| compound | space group | case | theory | remark | result |
|---|---|---|---|---|---|
| GaN (0001̄) face covered with adsorbed hydrogen | - | reaction Mg(C5H5)2(g) + H* → MgC5H5* + C5H6(g) (exchange with a surface group; the molecule's C atom bonds to the surface group's H atom, and the rest of the molecule stays on the surface) at a surface N atom, fractional H surface coverage 0.75, slab supercell with 1.05 nm² surface area per side | transition-state theory on rev-vdW-DF2//r²SCAN+rVV10 | not checked against measurements; a lower path may exist | decadic logarithm of the kinetic constant in 1/s for an intermediate crossing the barrier at 700 °C 6.0; decadic logarithm of the kinetic constant in 1/s for an intermediate crossing the barrier at 900 °C 7.1; decadic logarithm of the kinetic constant in 1/s for an intermediate crossing the barrier at 1100 °C 7.9 |
| CH2NH2 adsorbed on Si-terminated TaSi2(10-12) | - | - | rev-vdW-DF2 | - | smallest bond length between C of the adsorbate and Si of the surface 1.92 Å; smallest bond length between N of the adsorbate and Ta of the surface 2.34 Å; internal C-H bond length of the adsorbate 1.10 Å; internal C-N bond length of the adsorbate 1.49 Å; internal N-H bond length of the adsorbate 1.03 Å |
| anation of [TiF₄(H₂O)₂]⁻ by F⁻ to [TiF₅(H₂O)]²⁻ in aqueous media (leaving group H₂O) | - | - | r²SCAN-D4/SMD//B3LYP-D4 with no outer waters | the same calculation in ωB97M-V/SMD missed its lab check; the method's mean absolute error on like measurements is 8.8 log units | log stability constant (log₁₀ K) at 25 °C 9.5 |
| a free-standing (110) film of 6 cation layers cut from tetragonal (P42/nmc) HfO2 | - | indexed on a 3.6 × 3.6 × 5.2 Å cell, with 1 H2O taken up on each face per 26 Å² cell | PBEsol on r²SCAN+rVV10 geometries | the same calculation in r2SCAN+rVV10 missed its lab check; it may have no barrier to the lower form; only metastable | surface energy σ (mean of both faces, relative to the crystal and free H2O at 0 K) 0.72 J/m² |
| gas-phase reaction Cu(OEt) → Cu + OEt | - | - | r²SCAN-D4//PBE0-D3(BJ) | not checked against measurements | bond dissociation energy at 298 K (as an enthalpy) 247.6 kJ mol⁻¹ |
| glassy InGaZnO₄ | - | Ga atom (bonded to 6 O; to 5 O without the defect; 3.49 Å from the defect) at an O vacancy holding one H (charge -1; as H on metal; the missing O was bonded to 3 In and 1 Zn; nearest metals Zn at 1.5 Å, Zn at 1.7 Å, Zn at 1.8 Å, Zn at 2.4 Å and Zn at 3.2 Å) | r²SCAN | such values missed their lab check; a learned potential made the glass; metals trap two of the electrons, and in HSE06 such forms are almost never as stable as charge +1; includes a lasting rearrangement of the glass | C_Q(⁷¹Ga) 14.5 MHz; electric field gradient asymmetry parameter 0.81 |
| gas-phase dissociative ionization e⁻ + InMe2(CF3) → InMe2⁺ + CF3 + 2 e⁻ | - | - | r²SCAN-D4//ωB97X-D3(BJ) | not checked against measurements | thermochemical threshold at 0 K 8.43 eV |
| Cl-capped silicon (100)-(2×1) surface, one Cl on each atom of the dimers | - | reaction Cl* + SiH4 → H* + SiH3Cl, 1.18 nm² supercell | r²SCAN+rVV10 | not checked against measurements; the gaseous product is hardly bound there | ΔE_rxn (separated reactants → adsorbed products) 0.07 eV |
| an isolated pair of neutral Ge and Rb atoms | - | lowest electronic state found, the interaction energy over the bare nuclei's repulsion | scalar-relativistic r²SCAN | not checked against measurements | Coulomb screening factor for atoms 1.3 Å apart 0.00342; Coulomb screening factor for atoms 1.4 Å apart 0.00252; Coulomb screening factor for atoms 1.5 Å apart 0.00185; Coulomb screening factor for atoms 1.6 Å apart 0.00136; Coulomb screening factor for atoms 1.8 Å apart 0.000730; Coulomb screening factor for atoms 2 Å apart 0.000378 |
| aqueous conversion of [Te(OH)3(H2O)2]⁺ (distorted square pyramidal, singlet) to [Te(OH)3(H2O)3]⁺ (octahedral, singlet) | - | liquid water as the balancing species | LC-ωPBE-D3(BJ)/SMD//B3LYP-D4 with no outer waters | not checked against measurements | standard free energy change ΔG° at 25 °C 8.2 kJ mol⁻¹ |
| AlI₃ surface species on an Al₃Ta(110) slab with aluminum termination | - | - | optB88-vdW//rev-vdW-DF2 | the same calculation in rev-vdW-DF2 missed its lab check | ΔE_ads (negative for stable adsorption) -2.60 eV; formation energy w.r.t. Al(s) + HI(g) + H₂(g) -5.55 eV |
| MoBr on B/Mo(110) at an B precoverage of 23.2 atoms/nm² | - | surface cell area 1.12 nm² | r²SCAN+rVV10//rev-vdW-DF2 | the same calculation in rev-vdW-DF2 missed its lab check on clean surfaces | formation energy w.r.t. Mo(s) + HBr(g) + H₂(g) -3.32 eV |
| alpha-AlF₃ | R3̄c | N atom occupying a F lattice site | DD-RSH-CAM | - | emission linewidth at 300 K for electron capture by the +1 charge state 1.18 eV |
| reaction Ru(CH2CHCHCH2)(PhEt)* → Ru(CH2CHCHCH)(PhEt)* + H* on Ru(10-15) | - | PhEt: ethylbenzene | harmonic transition-state theory on RPBE//rev-vdW-DF2 | - | log10(k_f/s⁻¹) at 200 °C 4.3; log10(k_f/s⁻¹) at 300 °C 5.7; log10(k_f/s⁻¹) at 400 °C 6.7; 300 °C reverse rate constant per site at unit coverages, log10(k/s⁻¹) -4.4; log10 of the reactive sticking coefficient at 300 °C 0.0 |
| free pair of neutral nitrogen and molybdenum atoms | - | lowest state identified, atoms colliding head-on, vs. initial relative kinetic energy | scalar-relativistic MP2 | not checked against measurements | apsis of the collision at 1000 eV 0.4194 Å |
| elementary step RuH₂(PF₃)₃* + * → RuH₂(PF₃)₂* + PF₃* on Al-terminated RuAl(100) | - | - | rev-vdW-DF2 | this method puts whole depositions too far uphill; an adsorbate has partly split | ΔE_rxn (species adsorbed separately) -2.54 eV |
| interstitial oxygen in amorphous indium gallium zinc oxide (In:Ga:Zn = 5:1:6) | - | charge 0, as a peroxide ion, with O bonded to Zn at 2.00 Å, In at 2.18 Å, and O bonded to Zn at 2.05 Å, In at 2.20 Å, In at 2.34 Å | r²SCAN | a learned potential made the glass | internuclear separation of the bonded O–O pair 1.532 Å; highest harmonic vibrational frequency of the defect atoms (host fixed) 811 cm^-1; avg. Bader charge per atom of that O -0.72 e |
| water-solvated Ge(GeH₃)₂F-GeH₃ | - | before reaction begins at the bond denoted by the dash | B3LYP-D4/C-PCM | - | Ge–Ge distance to the leaving group 2.447 Å |
| bare beta-Si₃N₄(0001) | - | etch step *NH2 + *NH → *N + NH3(g) (NH3 forming from NH2 and a neighbouring NH; once the site has reacted with 3 HCl), 1.50 nm² surface cell | RPBE//r²SCAN+rVV10 | not checked against measurements; the initial surface may have a lower form; the surface is metastable, as it has a lower form | ΔE_rxn including desorption of the products 0.82 eV; reaction energy excluding product desorption -0.25 eV |
| clean Si(001)-(2×1) surface | - | reaction AsH3(g) → AsH2* + H* (dissociative adsorption; AsH2 goes to the Si atom and H to the C atom) at the two atoms of one dimer (bare Si and bare C), 2.36 nm² surface cell | rev-vdW-DF2//r²SCAN+rVV10 | not checked against measurements | binding energy before reaction (negative if bound) -0.55 eV; energy of the product relative to the separated reactants -2.40 eV |
| gas-phase dissociative electron attachment e⁻ + Rh(EtCp)(CO)2 → Rh(CO)2⁻ + EtCp | - | - | PBE0-D3(BJ)//ωB97X-D3(BJ) | not checked against measurements | thermochemical threshold at 0 K 1.66 eV |
| freestanding (101)-oriented tetragonal Hf₀.₅Zr₀.₅O₂ (P42/nmc) thin film with a thickness of 8 cation layers | - | 4 H₂O adsorbed on each side of the slab per 45 Å² cell, Hf and Zr on alternating planes, indexed to a 3.6 × 3.6 × 5.2 Å bulk cell | r²SCAN on r²SCAN+rVV10 geometries | the same calculation in r2SCAN+rVV10 missed its lab check | surface energy σ (mean of both faces, relative to the crystal and free H2O at 0 K) -0.32 J/m²; average adsorption energy E_ads per H₂O molecule, referenced to the clean slab (negative if favourable) -1.124 eV |
| SrPd2Si2 | I4/mmm | r2SCAN structure | r²SCAN + Boltzmann transport with a constant mean free path | this method missed its lab check; the bands' parts of the mean Hall coefficient nearly cancel, so unequal scattering could change even its sign | Hall carrier density at 295 K from the absolute value of the average Hall coefficient 16.3 ×10²² cm⁻³; μ_Hall/ℓ (T = 295 K, MFP ℓ in nm) 0.348 cm²/(V s) |
| bond scission of adsorbed SiH₂ that gives SiH* and H* on cobalt (0001) | - | - | r²SCAN+rVV10//rev-vdW-DF2 | not checked against measurements | ΔE_rxn (species adsorbed separately) -0.18 eV |
| gaseous RuH2(CO)3⁻ | - | doublet, anion of: tricarbonyldihydridoruthenium | ωB97X-D3(BJ) | - | center-to-ligand d_min(Ru–H) 1.594 Å; max. central atom-ligand distance d(Ru-H) 1.670 Å; center-to-ligand d_min(Ru–C) 1.898 Å; max. central atom-ligand distance d(Ru-C) 1.908 Å; narrowest C–Ru–C angle 98 deg; ∠(C–Ru–C)_max 163 deg |
| α-Al₂O₃ | R3̄c | C atom occupying an O lattice site next to a C atom occupying an O lattice site, in the q = +2 charge state | r²SCAN | - | Bader charge on a single Al atom at 1.9 Å from the defect centre 2.46 e; Bader charge on a single Al atom at 2.3 Å from the defect centre 2.49 e; Bader charge on a single O atom at 2.4 Å from the defect centre -1.66 e; q_Bader(O) averaged over 3 atoms 2.5 Å from the defect center -1.66 e; Bader charge on a single Al atom at 2.5 Å from the defect centre 2.50 e; q_Bader(Al) averaged over 2 atoms 2.6 Å from the defect center 2.49 e |
| non-crystalline In–Ga–Zn oxide with [In]:[Ga]:[Zn] = 1:2:1 | - | O atom (bonded to 2 In and 2 Zn; 3.22 Å from the defect) at an O vacancy holding two H (charge +2; as one H on metal and a hydroxyl; the missing O was bonded to 1 In, 2 Ga and 1 Zn; nearest metals Zn at 1.8 Å, In at 2.0 Å, Ga at 2.4 Å, Ga at 2.8 Å and Ga at 3.2 Å) | LAK on r²SCAN geometries | such values missed their lab check; a learned potential made the glass; includes a lasting rearrangement of the glass; the sign means little, as η is near 1 | ¹⁷O NMR quadrupolar coupling parameter C_Q -2.17 MHz |
| SiHBr₃(ads) → SiHBr₂(ads) + Br(ads) on hexagonal MoSi₂(101̄1) (Si termination) | - | - | optB88-vdW//rev-vdW-DF2 | not checked against measurements; the surface itself rearranges | ΔE_rxn (species adsorbed separately) -0.93 eV |
| diamond (C) | - | substitutional In, defects of charge -1, ignoring scattering from mobile carriers | HSE06 (partly with r²SCAN force constants) + T-matrix and Boltzmann transport | the same calculation in r2SCAN missed its lab check on dopants that give free carriers; from a small supercell, whose images affect the defect strongly | phonon thermal conductivity at 300 K and a defect density of 1 × 10¹⁷ cm⁻³ 2570 W/(m·K); lattice component of the thermal conductivity at 300 K with 1 × 10¹⁸ defects per cm³ 2370 W/(m·K); κ_lat(300 K) at a defect concentration of 1×10¹⁹ cm⁻³ 1580 W/(m·K); 300 K lattice thermal conductivity at a defect density of 1E20 cm-3 506 W/(m·K) |
| freestanding rutile-type TiO₂ (P42/mnm) nanosheet with (110) faces and a thickness of 6 cation layers | - | adsorbate-free | r²SCAN+rVV10 | the same calculation in HSE06 missed its lab check; the k-mesh can miss a band edge | IE from the bulk valence band edge (two-face mean) 7.46 eV |
| N₂H₄* → 2 NH₂* on Ni(111) | - | - | rev-vdW-DF2 | not checked against measurements | ΔE_rxn (species adsorbed separately) -1.44 eV |
| CH₃OH* on Si-terminated PtSi(011) (setting with b < a < c) | - | - | RPBE//rev-vdW-DF2 | the same calculation in rev-vdW-DF2 missed its lab check | ΔE_ads (negative for stable adsorption) -0.25 eV; formation energy E_f with respect to gaseous CH₄, H₂O and H₂ 1.04 eV |